First-principles data

ZrSiS [P4/nmm] by r²SCAN+rVV10 => volumetric mass density 4.94 g/cm^3, formation energy ΔEcp relative to the most competing phases -118 meV atom⁻¹, cohesive energy per atom 6.02 eV/atom, D(EF) 0.12 per eV per atom [measured: density 4.91 g/cm³ (tetragonal, directly measured density)]
SnSeS [P2/m] by r²SCAN+rVV10 => volumetric mass density 5.14 g/cm^3, formation energy ΔEcp relative to the most competing phases 7 meV atom⁻¹, cohesive energy per atom 3.56 eV/atom
lautite (CuAsS) [Pnma] by r2SCAN => volumetric mass density 4.90 g/cm^3, formation energy ΔEcp relative to the most competing phases -12 meV atom⁻¹, cohesive energy per atom 3.48 eV/atom, D(EF) 0.02 per eV per atom [measured: CuAsS (lautite, Pna21): density 4.9 g/cm³]
KSb(BO3)2 [R-3] by r2SCAN => volumetric mass density 3.68 g/cm^3, formation energy ΔEcp relative to the most competing phases -16 meV atom⁻¹, cohesive energy per atom 5.50 eV/atom
LiSb [P4/mmm] by r2SCAN => volumetric mass density 4.95 g/cm^3, formation energy ΔEcp relative to the most competing phases 47 meV atom⁻¹, cohesive energy per atom 2.51 eV/atom, D(EF) 0.27 per eV per atom
Ba2Mg2GeN4 [Ibam] by r2SCAN => volumetric mass density 5.32 g/cm^3, formation energy ΔEcp relative to the most competing phases 45 meV atom⁻¹, cohesive energy per atom 4.15 eV/atom
LaAgSeCl2 [Cmcm] by r²SCAN+D4 => volumetric mass density 5.04 g/cm^3
CaZnTi₂O₆ [P4₂/nmc] by r2SCAN => volumetric mass density 4.70 g/cm^3, formation energy ΔEcp relative to the most competing phases 15 meV atom⁻¹, cohesive energy per atom 6.04 eV/atom
Tl₂ICl [Fm3̄m] by r²SCAN+rVV10 => volumetric mass density 7.36 g/cm^3, formation energy ΔEcp relative to the most competing phases 39 meV atom⁻¹, cohesive energy per atom 2.80 eV/atom
Ti₃Si [P6₃/mmc] by r2SCAN => volumetric mass density 4.61 g/cm^3, formation energy ΔEcp relative to the most competing phases 59 meV atom⁻¹, cohesive energy per atom 5.16 eV/atom, D(EF) 0.82 per eV per atom
ScNbN2 [P63/mmc] by r2SCAN => volumetric mass density 6.38 g/cm^3, formation energy ΔEcp relative to the most competing phases -107 meV atom⁻¹, cohesive energy per atom 6.88 eV/atom
Zr₂PI₂ [P3̄m1] by r²SCAN+rVV10 => volumetric mass density 5.83 g/cm^3, formation energy ΔEcp relative to the most competing phases -49 meV atom⁻¹, cohesive energy per atom 5.03 eV/atom, D(EF) 0.23 per eV per atom